Simulation summary

one adsorbed W atom on the bare (10-10) surface of AlN, unreacted with the surface by rev-vdW-DF2 (remark: the same calculation in r2SCAN+rVV10 missed its lab check) → energy required to remove the adatom from the surface to vacuum as a free atom 3.75 eV
Mo/NiSi(010) (single adatom, clean surface, Pnma setting with b shortest), including any reaction with the surface by RPBE (remark: the same calculation in r2SCAN+rVV10 missed its lab check; it reacts with the surface, and a lower structure may well be missing; the thin slab distorts; the surface is metastable, as it has a lower form) → energy required to remove the adatom from the surface to vacuum as a free atom 4.97 eV
single Ru adatom on α-cristobalite SiO2(101) with 4.9 F per nm², unreacted with the surface by r2SCAN+rVV10 (remark: this method missed its lab check) → energy required to remove the adatom from the surface to vacuum as a free atom 0.52 eV
single Mn adatom on monolayer h-BN, unreacted with the surface by r2SCAN+rVV10 (remark: this method missed its lab check) → energy required to remove the adatom from the surface to vacuum as a free atom 0.17 eV
single nickel adatom on the hydrogen-terminated (111) surface of silicon (one hydrogen atom per top-layer atom), including any reaction with the surface by HSE06+D3(BJ)//r2SCAN+rVV10 (remark: the same calculation in r2SCAN+rVV10 missed its lab check; an atom lies within the surface; it reacts with the surface, and a lower structure may well be missing) → energy required to remove the adatom from the surface to vacuum as a free atom 3.11 eV
single Ru atom adsorbed on Ag(111), unreacted with the surface by RPBE (remark: the same calculation in r2SCAN+rVV10 missed its lab check) → energy required to remove the adatom from the surface to vacuum as a free atom 1.96 eV
single Mo adatom on bare Si0.5Ge0.5(100), with buckled dimers (p(2×2)), unreacted with the surface by r2SCAN+rVV10 (remark: this method missed its lab check; may include a change of the surface itself; rests on an intact structure that is metastable against reacting with the surface) → energy required to remove the adatom from the surface to vacuum as a free atom 3.85 eV
a single Pd adatom on Ru(0001), with a quarter layer of O in hcp hollows (2×2), unreacted with the surface by DFT (PBEsol) (remark: the same calculation in r2SCAN+rVV10 missed its lab check) → energy required to remove the adatom from the surface to vacuum as a free atom 3.67 eV
Ta_1 on monolayer WSe2, unreacted with the surface by DFT (PBEsol) (remark: the same calculation in r2SCAN+rVV10 missed its lab check; rests on an intact structure that is metastable against reacting with the surface) → energy required to remove the adatom from the surface to vacuum as a free atom 2.36 eV
Nb_1 on monolayer MoS2, unreacted with the surface by rev-vdW-DF2 (remark: the same calculation in r2SCAN+rVV10 missed its lab check; the program warned about an electronic state) → energy required to remove the adatom from the surface to vacuum as a free atom 2.95 eV
a single Ti adatom on bare θ-TaN(0001), ending in Ta, unreacted with the surface by DFT (PBEsol) (remark: the same calculation in r2SCAN+rVV10 missed its lab check) → energy required to remove the adatom from the surface to vacuum as a free atom 5.67 eV
adsorbed Ru monomer on TiN(111) precovered with one monolayer of F in the positions of the next N atoms, including any reaction with the surface by DFT (PBEsol) (remark: the same calculation in r2SCAN+rVV10 missed its lab check; it reacts with the surface, and a lower structure may well be missing; an idealized termination) → energy required to remove the adatom from the surface to vacuum as a free atom 3.42 eV
single Ir adatom on β-Si3N4(10-10) with 4.5 NH2 and 4.5 NH per nm², unreacted with the surface by HSE06+D3(BJ)//r2SCAN+rVV10 (remark: the same calculation in r2SCAN+rVV10 missed its lab check; an atom lies within the surface; rests on an intact structure that is metastable against reacting with the surface) → energy required to remove the adatom from the surface to vacuum as a free atom 2.50 eV
adsorbed Cu monomer on the half-monolayer (2×1) phase of O on W(110) (O in threefold hollow sites), unreacted with the surface by RPBE (remark: the same calculation in r2SCAN+rVV10 missed its lab check) → energy required to remove the adatom from the surface to vacuum as a free atom 2.33 eV
single Cu adatom on chlorinated monoclinic HfO2(-111), with 2.3 terminal Cl and 6.9 bridging Cl per nm², including any reaction with the surface by rev-vdW-DF2 (remark: the same calculation in r2SCAN+rVV10 missed its lab check; it reacts with the surface, and a lower structure may well be missing) → energy required to remove the adatom from the surface to vacuum as a free atom 1.69 eV
one adsorbed W atom on the bare (100) surface of TaC, unreacted with the surface by RPBE (remark: the same calculation in r2SCAN+rVV10 missed its lab check) → energy required to remove the adatom from the surface to vacuum as a free atom 3.87 eV
one adsorbed Ti atom on the bare (10-10) surface of GaN, unreacted with the surface by HSE06+D3(BJ)//r2SCAN+rVV10 (remark: the same calculation in r2SCAN+rVV10 missed its lab check) → energy required to remove the adatom from the surface to vacuum as a free atom 4.14 eV
a single Cu adatom on monolayer 1T-HfS2, unreacted with the surface by rev-vdW-DF2 (remark: the same calculation in r2SCAN+rVV10 missed its lab check) → energy required to remove the adatom from the surface to vacuum as a free atom 2.59 eV
one adsorbed Mo atom on the bare (110) surface of GaAs, including any reaction with the surface by DFT (PBEsol) (remark: the same calculation in r2SCAN+rVV10 missed its lab check; it reacts with the surface, and a lower structure may well be missing) → energy required to remove the adatom from the surface to vacuum as a free atom 3.81 eV
single Ru atom adsorbed on Ti(0001), unreacted with the surface by DFT (PBEsol) (remark: the same calculation in r2SCAN+rVV10 missed its lab check; includes a change of the slab's own moment; the program warned about an electronic state; the slab's magnetism may be an artefact) → energy required to remove the adatom from the surface to vacuum as a free atom 7.96 eV
a single Rh adatom on bare α-Al2O3(0001), unreacted with the surface by rev-vdW-DF2 (remark: the same calculation in r2SCAN+rVV10 missed its lab check) → energy required to remove the adatom from the surface to vacuum as a free atom 2.30 eV
one Ru adatom on H/Ge(100)-(2×1) with H–Ge–Ge–H dimers, including any reaction with the surface by rev-vdW-DF2 (remark: the same calculation in r2SCAN+rVV10 missed its lab check; it reacts with the surface, and a lower structure may well be missing) → energy required to remove the adatom from the surface to vacuum as a free atom 4.97 eV
a single Rh adatom on bare tetragonal W2N(001), of the β-Mo2N type, including any reaction with the surface by RPBE (remark: the same calculation in r2SCAN+rVV10 missed its lab check; it reacts with the surface, and a lower structure may well be missing; the surface is metastable, as it has a lower form) → energy required to remove the adatom from the surface to vacuum as a free atom 5.19 eV
a single Rh adatom on bare ZrN(100), unreacted with the surface by r2SCAN+rVV10 (remark: this method missed its lab check) → energy required to remove the adatom from the surface to vacuum as a free atom 4.56 eV
a single Mg adatom on Cu(111), unreacted with the surface by RPBE (remark: the same calculation in r2SCAN+rVV10 missed its lab check) → energy required to remove the adatom from the surface to vacuum as a free atom 1.35 eV
Rh_1 on monolayer WS2, unreacted with the surface by HSE06+D3(BJ)//r2SCAN+rVV10 (remark: the same calculation in r2SCAN+rVV10 missed its lab check) → energy required to remove the adatom from the surface to vacuum as a free atom 2.47 eV
lone gold adatom on the graphene surface, unreacted with the surface by rev-vdW-DF2 (remark: the same calculation in r2SCAN+rVV10 missed its lab check) → energy required to remove the adatom from the surface to vacuum as a free atom 0.38 eV
single Mo adatom on bare W-terminated WC(0001), unreacted with the surface by r2SCAN+rVV10 (remark: this method missed its lab check) → energy required to remove the adatom from the surface to vacuum as a free atom 4.57 eV
Cu/m-ZrO2(-111) (single adatom, clean surface), unreacted with the surface by r2SCAN+rVV10 (remark: this method missed its lab check) → energy required to remove the adatom from the surface to vacuum as a free atom 1.63 eV